Ba8Au2P (space group C2/m), (010) surface, thickness t = 9.9 Å by HSE06 => calculated band gap 0.00 eV